With ωB97X-D3(BJ), we obtain for the product complex of the gas-phase ligand exchange Rh(Me-amd)(CO)2 + GeH4 → RhH(CO)2 + GeH3N(C(CH3)(NCH3))(CH3) (singlet; Me-amd: N,N'-dimethylacetamidinate) a Ge–N separation for the bond created by the reaction of 1.89 angstrom and a Mayer bond order (MBO) of the Ge–N bond created during the reaction of 0.81.

With B3LYP-D4/C-PCM, we obtain for the first intermediate in the aqueous cleavage of the Ge-N bond of GeF3-NH2 (a cluster model of the oxidised surface of a nitride of Ge) by acid hydrolysis with H3O⁺ (3 further explicit waters, etchant at 1 mol/L, associative path; at this point: adduct) an internuclear distance of the scissile Ge–N bond to the leaving group of 1.835 angstrom, a new Ge–O bond length of 2.026 angstrom and a bond angle between the newly attached and departing groups of 88 deg.

With B3LYP-D4/C-PCM, we obtain for the third intermediate in the aqueous cleavage of the Ge-N bond of GeF3-NH2 (a cluster model of the oxidised surface of a nitride of Ge) by HF with H3O⁺ (3 further explicit waters, etchant at 1 mol/L, its parts already together, associative path; at this point: adduct) an internuclear distance of the scissile Ge–N bond to the leaving group of 1.996 angstrom, a new Ge–O bond length of 1.996 angstrom and a bond angle between the newly attached and departing groups of 88 deg.